Computed values

GaAs₅Se₆Te₃ in P3m1, no. 156, biaxially strained by +3% in the (0001) plane by evGW0@r²SCAN → computed bandgap 0.48 eV
HfZrSi₂ in P4/mmm, no. 123, +1% [100] uniaxial strain by SCAN → computed bandgap 0.00 eV
NaGaCl₃Br in P1, no. 1 by PBEsol → computed bandgap 3.94 eV
In2Al4As3P3 in P3m1, -1.5% biaxial strain in the (0001) plane by revPBE0 → computed bandgap 2.05 eV
HfZrTi₂Pd₄Cu₄Zn₄ in I4̄2m, no. 121 by PBEsol → computed bandgap 0.00 eV
SnTaMoS₆ in P3m1, no. 156, P = 3 GPa by M06-SX → computed bandgap 0.00 eV
MnFe2 in Fmmm by PBEsol → computed bandgap 0.00 eV
Cd₂Zn₅Te₇ in R3m, no. 160 by HSE06 → computed bandgap 1.79 eV